TlAlPAs (No. 156), (112̄0) facet, 6.2 Å slab; optB86b-vdW (remark: doubtful: it includes the strain energy of another functional's geometry); surface energy per unit area 0.58 J m-2
TiCoNiSi₆ (No. 107), (100) facet, 5.5 Å slab; r2SCAN+rVV10 (remark: doubtful: it includes the strain energy of another functional's geometry); surface energy per unit area 1.85 J m-2
ZrTiN₂ (No. 166), (101̄0) facet, 3.6 Å slab; PET-OMAD-S (machine-learned potential); surface energy per unit area 2.70 J m-2
In₂NSb (No. 160), (112̄0) facet, 3.9 Å slab; PET-OMat-S (machine-learned potential); surface energy per unit area 0.16 J m-2
Co₃Ru (No. 194), (0001) facet, 4.0 Å slab; DFT (r2SCAN) (remark: doubtful: it includes the strain energy of another functional's geometry); surface energy per unit area 2.15 J m-2
gallium-I, (010) facet, 3.8 Å slab; DFT (LDA); surface energy per unit area 0.86 J m-2 [measured: Ga (Cmce): mean surface energy 0.77 J/m² (293 K)]
aluminium tantalate (No. 12), (001) facet, 18.6 Å slab; WC (remark: doubtful: it includes the strain energy of another functional's geometry); surface energy per unit area 0.92 J m-2
FePt₂Hg (No. 123), (110) facet, 4.1 Å slab; DFT-PBE; surface energy per unit area 1.34 J m-2
Pb2Si3C5 (C2), (100) surface, 11.2 Å film; PET-OMat-S (machine-learned potential); surface energy per unit area 1.36 J m-2
CoPtSi2 (P21), (001) surface, 14.4 Å film; DFT-PBE; surface energy per unit area 0.93 J m-2
dicalcium nitride (No. 166), (112̄0) facet, 3.6 Å slab; DFT (LDA) (remark: doubtful: it includes the strain energy of another functional's geometry); surface energy per unit area 0.72 J m-2
LiRuGa₂ (No. 225), (110) facet, 8.6 Å slab; PET-OMAD-S (machine-learned potential); surface energy per unit area 1.06 J m-2
rock-salt cadmium(II) oxide, (110) facet, 8.5 Å slab; DFT-PBE; surface energy per unit area 1.16 J m-2 [measured: CdO (Fm-3m): mean surface energy 0.5 J/m² (rough surface enthalpy from heat of dissolution of powder, heat of solution calorimetry)]
wurtzite boron phosphide, (112̄0) facet, 9.5 Å slab; DFT (LDA); surface energy per unit area 2.01 J m-2
TaW₂ (No. 164), (101̄0) facet, 11.8 Å slab; DFT (r2SCAN) (remark: doubtful: it includes the strain energy of another functional's geometry); surface energy per unit area 3.58 J m-2
ScCu₂InO₄ (No. 12), (010) facet, 8.1 Å slab; MACE-MPA-0+D3(BJ) (machine-learned potential); surface energy per unit area 1.27 J m-2
molybdenum phosphide (No. 187), (112̄0) facet, 11.3 Å slab; SevenNet-l3i5 (machine-learned potential); surface energy per unit area 1.70 J m-2
MoPt2-type VNi₂, (100) facet, 3.7 Å slab; MACE-MPA-0 (machine-learned potential); surface energy per unit area 2.47 J m-2
aluminium niobate (No. 60), (010) facet, 5.6 Å slab; DFT-PBE (remark: doubtful: it includes the strain energy of another functional's geometry); surface energy per unit area 0.63 J m-2
alpha-PbO2-type GeO2 (Pbcn), (001) surface, 7.2 Å film; SevenNet-0 (machine-learned potential); surface energy per unit area 1.08 J m-2
SiGeC₂ (No. 123), (110) facet, 6.4 Å slab; DFT-PBE; surface energy per unit area 0.82 J m-2
L10 AuCu, (110) facet, 4.0 Å slab; EAM (force field); surface energy per unit area 1.50 J m-2
CaZnBiF (No. 129), (100) facet, 4.2 Å slab; PET-MAD-S 1.6 (machine-learned potential); surface energy per unit area 0.37 J m-2
Cd₆Te₅Se (No. 157), (101̄0) facet, 6.9 Å slab; SCAN (remark: doubtful: it includes the strain energy of another functional's geometry); surface energy per unit area 0.27 J m-2